DFT results

With PBEsol+D3, we obtain for Se_P (next to 2 Al and 2 Ga) in Al₃GaP₂Sb₂ in No. 8 (1 in 12) (remark: doubtful: it includes the strain energy of another functional's geometry) a ΔE_sub of 0.14 eV.
Calculations on Mn_Mo (site 2 of 3) in C₂Ga₂Mo₃Ti in No. 156 (1 in 12) with MACE-MPA-0 (machine-learned potential) yield a ΔE_sub of 0.16 eV.
Calculations on Ru_Zn in ilmenite O₃SnZn (1 in 8) with HSE06 (remark: doubtful: it includes the strain energy of another functional's geometry) yield a ΔE_sub of 2.58 eV.
Calculations on S_Se (next to 3 Cd and 1 Zn) in Cd₂Se₃Zn in No. 157 (1 in 18) with HSE06 (remark: doubtful: it includes the strain energy of another functional's geometry) yield a ΔE_sub of -0.05 eV.
Calculations on I_Te (site 1 of 2) in Cu₂LaO₂Te₂Y in No. 99 (1 in 8) with r2SCAN yield a ΔE_sub of 0.58 eV.
With optPBE-vdW, we obtain for Mn substituting for Ru in TaRuPd2 in P4/mmm (1 in 8) (remark: doubtful: it includes the strain energy of another functional's geometry) a ΔE_sub of 0.14 eV.
With r2SCAN+D3(BJ), we obtain for O_N in As₄Ga₇N₃ in No. 146 (1 in 6) a ΔE_sub of -1.16 eV.
Calculations on Y substituting for Ta in rock-salt TaC in Fm-3m (1 in 16) with optPBE-vdW (remark: doubtful: it includes the strain energy of another functional's geometry) yield a ΔE_sub of 0.51 eV.
Calculations on Cu_Zn in MoZn₆ in No. 225 (1 in 24) with PBEsol yield a ΔE_sub of 0.86 eV.
With HSE06, we obtain for Ge_B (next to 3 P and 1 Sb) in B₃P₂Sb in No. 44 (1 in 27) a ΔE_sub of 2.58 eV.
With r2SCAN+SOC, we obtain for Li_Na (site 2 of 3) in Na₂O₃Pd in No. 12 (1 in 12) a ΔE_sub of -0.83 eV.
Calculations on Al_Zn (site 2 of 3) in Ba₂In₃SnZn₄ in No. 115 (1 in 16) with PET-OMat-S (machine-learned potential) yield a ΔE_sub of -0.03 eV.
Calculations on Ta_Hf (site 1 of 3) in Hf₃S₈V in No. 10 (1 in 6) with TM (remark: doubtful: it includes the strain energy of another functional's geometry) yield a ΔE_sub of 1.69 eV.
Calculations on Mg_Y in perovskite O₃TiY in No. 62 (1 in 8) with HSE06 (remark: doubtful: it includes the strain energy of another functional's geometry) yield a ΔE_sub of 2.75 eV.
Calculations on Cu_Ag in Ag₂HgSe₂SnTe₂ in No. 5 (1 in 8) with PBEsol yield a ΔE_sub of -0.10 eV.
With PBEsol, we obtain for Zr_Cu in delafossite AlCuO₂ in No. 166 (1 in 16) (remark: doubtful) a ΔE_sub of 0.65 eV.
With PBEsol, we obtain for Ca substituting for Sc in Sc3IrO6 in R-3 (1 in 12) a ΔE_sub of 2.02 eV.
With N12, we obtain for Te substituting for S (site 2 of 3) in Pb6S5Se in P-3m1 (1 in 15) (remark: doubtful: it includes the strain energy of another functional's geometry) a ΔE_sub of 0.55 eV.
With PBEsol, we obtain for Mg_Pd (next to 7 Pd and 5 Ti) in Pd₃Ti₂ in No. 12 (1 in 18) a ΔE_sub of 1.00 eV.
Calculations on Mn_Ru in Hf₂RuSi₂ in No. 12 (1 in 6) with MACE-MPA-0 (machine-learned potential) yield a ΔE_sub of 0.49 eV.
Calculations on Bi substituting for Si in Sr3Pd7Si2 in C2/m (1 in 6) with r2SCAN yield a ΔE_sub of 2.01 eV.
Calculations on Ga_Sn (site 2 of 3) in La₂MgSn₈ in No. 65 (1 in 24) with AM05 (remark: doubtful: it includes the strain energy of another functional's geometry) yield a ΔE_sub of 0.22 eV.
Calculations on Si_Sb in As₃Ga₂In₂Sb in No. 42 (1 in 4) with SOGGA yield a ΔE_sub of 0.84 eV.
With r2SCAN, we obtain for Ge_Al in Al₂Hf₃Ti₃ in No. 47 (1 in 8) a ΔE_sub of -0.29 eV.
Calculations on C substituting for O (next to 1 Rh) in Ba3CaRh2O9 in P-3m1 (1 in 18) with r2SCAN+rVV10 (remark: doubtful: it includes the strain energy of another functional's geometry) yield a ΔE_sub of 5.64 eV.
Calculations on Li_Cu in CuNbRh₂ in No. 123 (1 in 8) with SevenNet-l3i5 (machine-learned potential) yield a ΔE_sub of -0.06 eV.
With PBEsol, we obtain for Mg substituting for Zn (site 2 of 4) in Hg2Zn4S3Se3 in P1 (1 in 8) a ΔE_sub of -1.19 eV.
Calculations on Nb_Ta (next to 2 Ir and 6 W) in IrTa₄W₃ in No. 47 (1 in 16) with r2SCAN+SOC (remark: doubtful: it includes the strain energy of another functional's geometry) yield a ΔE_sub of 0.21 eV.
Calculations on Se substituting for Ge in GeSb2Te4 in R3m (1 in 4) with MACE-MPA-0 (machine-learned potential) (remark: doubtful: it includes the strain energy of another functional's geometry) yield a ΔE_sub of 0.59 eV.
Calculations on K_Sr in AuCIrSr₂ in No. 123 (1 in 12) with r2SCAN+SOC (remark: doubtful: it includes the strain energy of another functional's geometry) yield a ΔE_sub of 1.75 eV.
Calculations on Sr_Sc in Al₄N₅Sc in No. 119 (1 in 5) with PBEsol yield a ΔE_sub of 4.98 eV.
Calculations on K_Sr in GaIn₃Pd₄Sr₂ in No. 115 (1 in 8) with PET-MAD-S 1.6 (machine-learned potential) yield a ΔE_sub of 1.57 eV.